Calculations on K2PdC2 [P-3m1] (-1.5% biaxial strain in the (10-10) plane) with DFT (PBE) (remark: doubtful) yield a mean electron effective mass of 0.35 electron masses.
With r2SCAN+rVV10, we obtain for In4Se3S [P3m1] a mean electron effective mass of 0.12 electron masses.
Calculations on Ba2SrSn3O9 [Cmmm] with r2SCAN meta-GGA yield a mean electron effective mass of 0.20 electron masses.
With DFT (PBEsol), we obtain for SnSiO4 [Pc] (+1% uniaxial strain along [010]) a mean electron effective mass of 0.58 electron masses.
Calculations on ScNbO$_4$ [No. 115] with rSCAN (remark: doubtful) yield a mean electron effective mass of 0.68 electron masses.
With r2SCAN+rVV10, we obtain for GaB$_5$N$_3$Sb$_3$ [No. 5] a mean electron effective mass of 0.54 electron masses.
Calculations on Sc$_2$Ge$_2$Te$_5$ [No. 164] with rev-vdW-DF2 yield a mean electron effective mass of 0.50 electron masses.
With r2SCAN+D3(BJ), we obtain for LaYAl$_2$O$_6$ [No. 44] a mean electron effective mass of 0.78 electron masses.
Calculations on GaLu$_3$O$_6$ [No. 8] with DFT (PBEsol) yield a mean electron effective mass of 0.38 electron masses.
With DFT-LDA, we obtain for lanarkite-type Pb$_2$MoO$_5$ (uniaxial [010] strain of +2%, laterally clamped) a mean electron effective mass of 1.13 electron masses.
With GLLB-SC, we obtain for rock-salt NaBr [No. 225] (P = 4.5 GPa) a mean electron effective mass of 0.34 electron masses.
With rSCAN, we obtain for BaSrTi2O6 [I4mm] a mean electron effective mass of 0.64 electron masses.
Calculations on YSc2GaN4 [P4/mmm] with mBJ yield a mean electron effective mass of 0.37 electron masses.
With DFT (PBE), we obtain for CSi$_2$O$_6$ [No. 21] a mean electron effective mass of 1.27 electron masses.
Experimentally, KI (Fm-3m) has an electron mass of 0.54 m_e (rock salt, polaron mass). With WC, we obtain for KI [No. 225] a mean electron effective mass of 0.32 electron masses.
With WC, we obtain for BaMg$_2$P$_2$ [No. 164] (biaxially strained by +2.25% in the (0001) plane) a mean electron effective mass of 0.37 electron masses.